DFT results

CH₂C(C)N* dissociation to CH₂CC* + N* over the hexagonal MoSi₂(101̄1) surface with Si termination by rev-vdW-DF2 (remark: not checked against measurements) -> reaction energy relative to isolated adsorbed species, without coadsorbate interactions 0.79 eV
dissociation of adsorbed Mo(CH₂CHCHCH₂) into adsorbed Mo(CH₂CHCHCH) and H on Mo(110) by r²SCAN+rVV10//rev-vdW-DF2 (remark: this method puts whole depositions too far uphill) -> reaction energy relative to isolated adsorbed species, without coadsorbate interactions -0.36 eV
reaction Al(MeCp)(CH3)2* → Al(MeCp)(CH3)* + CH3* on Al/Sc-terminated Al3Sc(111) by RPBE//rev-vdW-DF2 (remark: this method puts whole depositions too far uphill) -> reaction energy relative to isolated adsorbed species, without coadsorbate interactions -0.01 eV
bimolecular surface reaction of Al(CH₃)₂ and RuCl₂(CO)₃ adsorbates to Al(CH₃)₂Cl and RuCl(CO)₃ adsorbates on the (0001) face of ruthenium by RPBE//rev-vdW-DF2 (remark: this method puts whole depositions too far uphill) -> reaction energy relative to isolated adsorbed species, without coadsorbate interactions -0.07 eV
fluorinated α-Al2O3(0001), with 15.3 F per nm², ligand transfer F* + AlCl3 → Cl* + AlFCl2, which hands Cl to a top Al atom (originally bonded to 3 O and 3 F), 1.37 nm² cell by HSE06-D3(BJ)//r²SCAN+rVV10 (remark: not checked against measurements; a surface atom is also pulled from its site) -> ΔE_rxn (separated reactants → adsorbed products, before desorption) 0.77 eV
a-Si₃N₄ with an areal density of 4.3 per nm² for NH₂ and 4.3 per nm² for NH, reaction [CHO2]* + Ru(EtCp)2 → EtCp* + [CHO2]Ru(EtCp) (Ru(EtCp)2 = bis(ethylcyclopentadienyl)ruthenium) at a full inhibitor layer of HCOOH (bound by HCOOH + NH2* → CHO2* + NH3; 4.3 per nm²), less one molecule per cell,, 1.16 nm² of surface per supercell by r²SCAN+rVV10 (remark: not checked against measurements; its edge-sharing tetrahedra may be unusually reactive; one patch of a glass that a learned potential made; the slab has a lower form) -> energy change of reaction from isolated reactants to adsorbed products 2.18 eV, ΔEr for non-interacting reactants going to non-interacting products 2.79 eV
bare C54 TiSi₂(001) surface, reaction Ru(tmm)(CO)3 → Ru(tmm)(CO)2* + CO* (Ru(tmm)(CO)3 = tricarbonyl(trimethylenemethane)ruthenium) at a full inhibitor layer of pyridine (bound by pyridine → C5H4N* + H*; 3.8 per nm²), 1.57 nm² of surface per supercell by rev-vdW-DF2//r²SCAN+rVV10 (remark: not checked against measurements; the slab has a lower form) -> energy change of reaction from isolated reactants to adsorbed products -0.20 eV
Si0.5Ge0.5(100)-(2×1), with one H on each dimer atom, reaction Ge-H* + SiHCl3 → Ge-Cl* + SiH2Cl2, 1.22 nm² cell by ωB97M-V//r²SCAN+rVV10 (remark: not checked against measurements; one random arrangement of the alloy) -> energy change of reaction from isolated reactants to adsorbed products -0.11 eV, ΔEr for non-interacting reactants going to non-interacting products 0.18 eV, by-product desorption energy 0.29 eV
the reaction Ti(CH3CH(CH3)OH)(CH3CH(CH3)O)2(NH2)* → Ti(CH3CH(CH3)O)2(NH2)* + CH3CH(CH3)OH* on N/Ti-terminated TiN(100) by RPBE//rev-vdW-DF2 (remark: this method puts whole depositions too far uphill) -> reaction energy relative to isolated adsorbed species, without coadsorbate interactions -0.10 eV
hydroxylated β-Ga2O3(010), with 5.8 terminal OH and 5.8 bridging OH per nm², reaction O-H* + O-GaMe2* → (O)2GaMe* + CH4 (later ligand exchange; following O-H* + GaMe3 → O-GaMe2* + CH4; the grafted Ga is bonded to one O and one OH of the surface), 1.37 nm² cell by HSE06-D3(BJ)//r²SCAN+rVV10 (remark: not checked against measurements) -> reaction energy ΔEr to the isolated products -0.15 eV, E_rxn to the isolated products, best site sampled -0.35 eV, reaction energy with products still adsorbed -0.45 eV, product desorption energy 0.29 eV
Cu(111): cyclo[CH(O)CHCHCHCHCHCHCH]* → cyclo[C(O)CHCHCHCHCHCHCH]* + H* by r²SCAN+rVV10//rev-vdW-DF2 (remark: not checked against measurements) -> reaction energy relative to isolated adsorbed species, without coadsorbate interactions -0.70 eV
dissociation of adsorbed AlCl₂ into adsorbed AlCl and Cl on Co(0001) by RPBE//rev-vdW-DF2 (remark: this method puts whole depositions too far uphill) -> reaction energy relative to isolated adsorbed species, without coadsorbate interactions -0.20 eV
decomposition of adsorbed CHOH to adsorbed CH and adsorbed OH on Ni/Si-terminated NiSi(111) by optB88-vdW//rev-vdW-DF2 (remark: not checked against measurements) -> reaction energy relative to isolated adsorbed species, without coadsorbate interactions -1.70 eV
CH₃N(CH₂)CHCN(CH₂)CH₃* -> CH₃N(CH₂)CCHN(CH₂)CH₂* + H* on δ-Ni₂Si(100) with Ni termination, in the b < a < c setting by RPBE//rev-vdW-DF2 (remark: not checked against measurements) -> reaction energy relative to isolated adsorbed species, without coadsorbate interactions 0.44 eV
reaction HBr* → Br* + H* on N-terminated ε-TaN(10-11) by optB88-vdW//rev-vdW-DF2 (remark: not checked against measurements) -> reaction energy relative to isolated adsorbed species, without coadsorbate interactions -2.76 eV
Si(110) surface with each topmost Si atom capped by one hydrogen atom, reaction Si-H* + PCl3 → Si-Cl* + PHCl2, 1.25 nm² of surface per supercell by r²SCAN+rVV10 (remark: not checked against measurements) -> energy change of reaction from isolated reactants to adsorbed products -0.83 eV, ΔEr for non-interacting reactants going to non-interacting products -0.57 eV, by-product desorption energy 0.26 eV